## adsorbed RuO<sub>4</sub> on clean GaAs(110), adsorbed as the whole molecule, 0.74 per square nanometre
r2SCAN+rVV10 results
remark: this method missed its lab check; partly dissociated, with a bond stretched by over 18%; a bond of the surface opens
adsorption energy, defined as E(adsorbate/surface) − E(surface) − E(free adsorbate): -2.64 eV

## non-crystalline In–Ga–Zn oxide with [In]:[Ga]:[Zn] = 2:3:1, In atom (bonded to 6 O; 3.70 Å from the defect) at interstitial H (charge +1; as a hydroxyl; nearest metals Ga at 2.5 Å, In at 2.7 Å, In at 2.9 Å, Zn at 3.1 Å and Ga at 3.1 Å)
LAK on r2SCAN geometries results
remark: such values missed their lab check, which had only other elements; a learned potential made the glass
¹¹⁵In quadrupolar coupling constant C_Q: -137 MHz

## amorphous In-Zn oxide (In:Zn = 5:1), In atom (bonded to 5 O; to 6 O without the defect; 3.52 Å from the defect) at an O vacancy holding one H (charge -1; as H on metal; the missing O was bonded to 3 In; nearest metals In at 1.9 Å, In at 2.0 Å, In at 3.4 Å, In at 3.5 Å and Zn at 3.5 Å)
HSE06 on r2SCAN geometries results
remark: such values missed their lab check, which had only other elements; a learned potential made the glass; it may ionize in a larger cell; metals trap two of the electrons, and in HSE06 such forms are almost never as stable as charge +1
¹¹⁵In quadrupolar coupling constant C_Q: -282 MHz

## non-crystalline In–Ga–Zn oxide with [In]:[Ga]:[Zn] = 4:2:3, O atom (bonded to 2 In, 1 Ga and 1 Zn; 3.08 Å from the defect) at an O vacancy with one H 2.2 Å away (charge -1; as H on metal; the missing O was bonded to 1 In, 1 Ga and 2 Zn; the metals nearest to the vacant site are Zn at 1.4 Å, Ga at 1.5 Å, Zn at 2.0 Å, In at 2.4 Å and Zn at 3.4 Å)
HSE06 on r2SCAN geometries results
remark: such values missed their lab check; a learned potential made the glass; it may ionize in a larger cell; metals trap two of the electrons, and in HSE06 such forms are almost never as stable as charge +1
¹⁷O quadrupolar coupling constant C_Q: -2.12 MHz

## NH3 adsorbed on Mo(110) precovered with 2.3 (EtCp) per nm², 1.75 nm² cell
RPBE//rev-vdW-DF2 results
remark: the same calculation in rev-vdW-DF2 missed its lab check on clean surfaces
energy of adsorption (negative = exothermic): 0.20 eV

## bare W(110) surface, C atom (bonded to H, 2 C and Zr, and to W of the surface; one of 2 alike) of intact adsorbed ZrCp(NMe2)3, θ = 0.88 nm⁻²
r2SCAN ΔSCF on r2SCAN+rVV10 geometries results
remark: not checked against measurements; partly dissociated, with a bond stretched by over 18%
core-level C 1s binding-energy shift (relative to C bonded to H, 2 C and Zr in gaseous ZrCp(NMe2)3, after adding the adsorbate-free surface's work function): -0.76 eV
initial-state part of the C 1s shift (relative to C bonded to H, 2 C and Zr in gaseous ZrCp(NMe2)3, after adding the adsorbate-free surface's work function): 1.82 eV
final-state (screening) part of the C 1s shift (relative to C bonded to H, 2 C and Zr in gaseous ZrCp(NMe2)3, after adding the adsorbate-free surface's work function): -2.58 eV

## SiH<sub>2</sub>CH<sub>3</sub> adsorbed on I-precovered (6.5 nm⁻²) Si-terminated TaSi<sub>2</sub>(10-12), lateral cell area: 1.53 nm²
r2SCAN+rVV10//rev-vdW-DF2 results
remark: the same calculation in rev-vdW-DF2 missed its lab check on clean surfaces; an adsorbed state may be short-lived; the search may have missed a lower arrangement of the layer
reaction energy to form it from the gases CH<sub>4</sub>, SiH<sub>4</sub> and H<sub>2</sub>: 0.60 eV
E<sub>ads</sub> − E<sub>ads</sub>(clean surface), positive if weaker: 1.50 eV

## a Si dangling bond (backed by three C) with B in place of the Si near the interface of SiO2 on the polar faces of 4H-SiC (model 3), 0.7 Å into the 4H-SiC from interface 1, the Si face, (0001), of 4H-SiC against SiO2
hybrid DFT (HSE06) results
remark: one site in one model
total spin magnetization in charge state 0: 0.00 μB
minimum bond length at the B atom (B–C bond), charge state 0: 1.631 Å
atomic charge of B in the intrinsic atomic orbital basis, charge state 0: 0.23 e

## (001) silicon with HfO<sub>2</sub> over an interlayer of SiO<sub>2</sub>, O atom (bonded to 3 Hf at 1.96 to 2.07 Å; 1.5 Å from the defect's centre; 2.2 Å into the amorphous HfO2 from the SiO2/HfO2 interface nearest the channel's upper face) at an O vacancy (charge +2; 1.6 Å into the amorphous HfO2 from the SiO2/HfO2 interface nearest the channel's upper face) in a stack
HSE06 ΔSCF results
remark: atoms' shifts narrowly missed their lab check; one small model of the interface; includes a wider rearrangement of the stack; atoms move off their sites; the defect has rebonded away from its first site; a final state kept from drawing electrons into an empty level; not converged with the cell's size
O 1s CLS vs. the same atom with the defect absent: 0.41 eV

## transition state 1 in the aqueous-phase Ga–N scission of the GaN model cluster Ga(OH)<sub>2</sub>(H<sub>2</sub>O)-NH<sub>2</sub> by H<sub>3</sub>PO<sub>4</sub>, 3 further explicit waters, etchant at 1 mol/L, a path on which the metal first binds the new group; at this point: Ga-O forms
ωB97M-V/SMD//B3LYP-D4 results
WBI(Ga–N_leaving): 0.46
intrinsic atomic orbital (IAO) charge on the Ga center: 1.37 e
IAO charge on the leaving N: -0.77 e
Ga-O Wiberg bond order (forming bond): 0.15

## gas-phase protolysis Ir(cod)Cp + HI → Ir(cod)I + CpH, cod: 1,5-cyclooctadiene
PBE0-D3(BJ)//ωB97X-D3(BJ) results
remark: the same calculation in ωB97M-V missed its lab check on activation energies; the saddle lies below the separated products
ΔH‡ (298 K, singlet path, vs. separated reactants): 62.4 kJ/mol

## an O vacancy near the interface of HfO2/SiO2 on Si0.5Ge0.5(001) strained to Si, 0.3 Å into the Si0.5Ge0.5 from interface 1, the upper (001) face of Si0.5Ge0.5 against SiO2, total charge 0, reaction: Si-Si + HF → Si-F + H-Si
hybrid DFT (HSE06) results
remark: one path at one site in one model; an end point may not be fully relaxed; not checked against measurements
initial-state energy relative to the isolated neutral site and gas-phase HF: 0.56 eV
E<sub>FS</sub> relative to neutral site + HF(g): -0.12 eV